HSE06 on r2SCAN geometries predicts that a Zn atom (bonded to 4 O; 3.06 Å from the defect) at interstitial H (charge -1; as H on metal; nearest metals Zn at 1.6 Å, Zn at 1.7 Å, Zn at 2.8 Å, Zn at 3.1 Å and Zn at 3.2 Å) in amorphous InZnO_x (In/Zn = 1/3) (remark: such values missed their lab check; a learned potential made the glass; usually not the lowest form at this charge; includes a lasting rearrangement of the glass) has a ⁶⁷Zn quadrupole coupling constant (C_Q) of 24.8 MHz.